DFT results

PdAu3Al (#12), neutral native gold interstitial (Au(i)), 30 atoms per supercell | r²SCAN (remark: doubtful: the result may have an error that comes from the set-up or the analysis) | largest displacement of a host atom 2.203 Å
BaHOCl (Pnma), (010) surface, 11.9 Å film | PET-OMAD-S (machine-learned potential) | surface energy per unit area 0.26 J/m^2
TiPt3Se8 (#164), neutral selenium on the platinum site (SePt) (site 2 of 2), 36-atom supercell, referenced to the pure elements | r2SCAN+D3(BJ) | E_f 1.97 eV
NaLiS (#129), lead substitutional on sodium (PbNa), 6.25% Pb doping | MGGAC | total magnetic moment per cell 0.988 μB | largest local spin magnetic moment μ_spin 0.316 μB
2H-NbSe2 (P63/mmc), Cr substituting for Nb, 1 in 8 | LDA (remark: doubtful: it includes the strain energy of another functional's geometry) | substitution energy E_sub 1.68 eV
MnFe2Ni (110) (#99), film thickness 5.2 Å | HISS | net spin moment 2.75 μ_B/atom
BaIn4Ga3 (#123), neutral indium monovacancy (VIn), 32 atoms per supercell | r2SCAN+D4+SOC | near-Fermi-level density of states (DOS, window half-width ≈ 0.4 eV) 0.302 states/eV per atom
Ni4AuGa3 (P4/mmm), neutral Au-on-Ni antisite, 32-atom cell | r2SCAN+rVV10 | near-Fermi-level density of states (DOS, window half-width ≈ 0.4 eV) 0.465 states/eV per atom
Sc4Zr5 (#139) | PET-OMAD-S (machine-learned potential) (remark: without LO-TO splitting) | highest-frequency Γ mode without LO–TO splitting 191 cm⁻¹
Sr2NiH5 (100) (#107), film thickness 7.8 Å | PBEsol | near-Fermi-level density of states (DOS, window half-width ≈ 0.2 eV) 0.293 states/eV per atom
Tl3Cd2I7 (#55) | PBEsol | ΔEf -0.75 eV atom⁻¹
Mg2SnSiN4 (I-42m), In substituting for Si, 1 in 5 | HSE06 (remark: doubtful: it includes the strain energy of another functional's geometry) | substitution energy E_sub 6.02 eV
KLi2As (010) (#59), film thickness 9.9 Å | HSE06 | average nearest-neighbor distance 2.736 Å | film thickness (nucleus to nucleus) 9.136 Å | min. internuclear distance 2.516 Å
BaScZn2 (#123) | optB88-vdW | near-Fermi-level density of states (DOS, window half-width ≈ 0.2 eV) 0.777 states/eV per atom | ⟨vF⟩ 4.126 10⁵ m/s
ScBi2SbTe6 (#6) | MGGAC | computed energy gap 1.00 eV
Cs2Al2P2S (010) (#12), film thickness 9.9 Å | WC | electron affinity χ 2.02 eV
V5GaAl2 (100) (#139), film thickness 3.7 Å | r²SCAN | average nearest-neighbor distance 2.506 Å | film thickness (nucleus to nucleus) 2.511 Å | min. internuclear distance 2.403 Å
Y3Pd2 (#148), hafnium substitutional on yttrium (HfY) (10-fold site), 1 in every 18 substituted | r²SCAN | lattice parameter a 8.698 Å | lattice constant c 16.66 Å | average bond length at the dopant site (10 nearest neighbors) 3.095 Å | volume change per atom -1.136 %
CrNi5Zn4 (110) (#123), film thickness 3.6 Å | r2SCAN+rVV10 (remark: doubtful: it includes the strain energy of another functional's geometry) | surface energy per unit area 2.28 J/m^2
HfTi4N5 (#139), bismuth substitutional on hafnium (BiHf), 1 in every 5 substituted | r²SCAN | substitution energy E_sub 9.31 eV
Cs2CeCl6 (#164) | HSE06 | computed minimum direct band gap 3.381 eV
Cd3Hg2SeTe4 (11-20) (#160), film thickness 6.8 Å | HSE06 | ionisation energy 5.62 eV
AlSb (F-43m) | r2SCAN+D3(BJ)-ATM | computed largest eigenvalue gap in the neighborhood of the Fermi level 1.486 eV | computed E_gap (HOMO-LUMO) 1.486 eV; vs experiment: band gap 1.58 eV (zincblende, 300 K)
CaIrO4 (P21/c) | LDA | near-Fermi-level density of states (DOS, window half-width ≈ 0.4 eV) 0.754 states/eV per atom | largest local spin magnetic moment μ_spin 0.000 μB
Zn4S2SeTe (#156), neutral tellurium monovacancy (VTe) (site 1 of 2), 48-atom supercell, referenced to the pure elements | PET-OMAD-S (machine-learned potential) | E_f 1.90 eV
MgHgO2 (001) (#15), film thickness 10.7 Å | HSE06 | computed minimum direct band gap 3.859 eV
CuPS (#62), neutral native sulfur interstitial (S(i)), 24 atoms per supercell | PBEsol | near-Fermi-level density of states (DOS, window half-width ≈ 0.4 eV) 0.109 states/eV per atom
LiAlP2S6 (#15), 2D sheet, layer count 2 | HSE06+D3 | computed minimum direct band gap 4.030 eV
BaCrP2O7 (#2), gallium substitutional on chromium (GaCr), 1 in every 4 substituted | HSE06 | lattice parameter a 5.395 Å | lattice constant b 7.493 Å | lattice constant c 7.624 Å | average bond length at the dopant site (4 nearest neighbors) 2.120 Å | volume change per atom 0.853 %
ZrCoSi (100) (#62), film thickness 16.0 Å | PET-OMat-S (machine-learned potential) | surface energy per unit area 2.17 J/m^2
YIrSi (Pnma), (010) surface, 6.3 Å film | PET-OMat-S (machine-learned potential) | surface energy per unit area 1.60 J/m^2
ScPd2AgGa2 (11-20) (#164), film thickness 8.8 Å | HISS | vacuum work function 4.44 eV